{"compound": "Pd3Au2Al", "space_group": "Cmmm", "system": "(010) surface, 6.2 Å film", "method": "DFT-r2SCAN", "mean distance to the nearest neighbour [Å]": 2.658, "distance between the film's outermost nuclei [Å]": 4.322, "shortest distance between two atoms [Å]": 2.595}
{"compound": "CoNbTi2", "system": "(110)-cut slab, ~8 Å thick, indexed on the ordered crystal's axes, outermost Co replaced by Ni", "method": "DFT-PBEsol", "mean distance to the nearest neighbour [Å]": 2.546, "height between the outermost atoms [Å]": 6.402, "distance from a replaced site to the nearest atom of the rest of the film [Å]": 2.435}
{"compound": "RuCo2PtAl4", "system": "(11-20) film, about 8 Å thick ({110} on the underlying cubic axes), with Si for the outermost Al", "method": "DFT-PBEsol", "mean distance to the nearest neighbour [Å]": 2.458, "height between the outermost atoms [Å]": 6.268, "distance from a replaced site to the nearest atom of the rest of the film [Å]": 2.439}
{"compound": "U2Rh2In", "space_group": "P4/mbm", "system": "(100) surface, 7.5 Å film", "method": "DFT-PBEsol", "mean distance to the nearest neighbour [Å]": 2.725, "distance between the film's outermost nuclei [Å]": 5.986, "shortest distance between two atoms [Å]": 2.655}